First-principles data

Formula	Symmetry	Method	Remark	E_f [eV per atom]
YGaAl2N4	Pm	BLYP	-	-1.31
Ru2Co	C2/c	DFT (PBE)	doubtful: it includes the strain energy of another functional's geometry	0.11